Calculated properties

Crystal	Case	Theory	Mean bond distance of the stretching bonds [Å]
SiO₂(101) (α-cristobalite, 4.9 single silanols/nm²)	band of the antisymmetric N-C stretch of CH3 bonded to N (mixed with the rock of CH3 bonded to N; the lower in wavenumber of 2 such; one mode per cell) at the reacting site before the step O-Hf(C5H5)(NMe2)2* → O-HfH(C5H5)(NMe2)* + MeN=CH2 (earlier: HfCp(NMe2)3 binds at O-H and loses NMe2 as HNMe2), A_cell = 1.6 nm²	rev-vdW-DF2	1.467